{"formula": "Ba₂ZnO₂Br₂", "sg": "C2/m, #12", "xc": "WC", "remark": "doubtful: it includes the strain energy of another functional's geometry", "formation energy [eV/atom]": -2.22}
{"formula": "hexagonal chromium disilicide", "xc": "PET-OMat-S (machine-learned potential)", "formation energy [eV/atom]": -0.34, "experimental value": "formation enthalpy -83.7 kJ/mol (298 K, Knudsen effusion mass spectrometry)"}
{"formula": "ScZrSn", "sg": "I4mm, #107", "xc": "RPA@r2SCAN", "remark": "doubtful: it includes the strain energy of another functional's geometry", "formation energy [eV/atom]": -0.43}
{"formula": "Au₅InP", "sg": "P4/mmm, #123", "xc": "r2SCAN+rVV10", "formation energy [eV/atom]": 0.05}
{"formula": "Sc₆SbAs₃Se₂", "sg": "C2, #5", "xc": "PET-OMAD-S (machine-learned potential)", "formation energy [eV/atom]": -1.48}
{"formula": "NaSi", "sg": "P3m1", "xc": "HSE06+D3(BJ)", "remark": "doubtful: it includes the strain energy of another functional's geometry", "formation energy [eV/atom]": 0.05}
{"formula": "Rb₂MnSnS₄", "sg": "I4̄2m, #121", "xc": "PBEsol", "formation energy [eV/atom]": -0.82}
{"formula": "Ag₂CdGeSeTe₃", "sg": "Cm, #8", "xc": "OFR2", "remark": "doubtful: it includes the strain energy of another functional's geometry", "formation energy [eV/atom]": -0.19}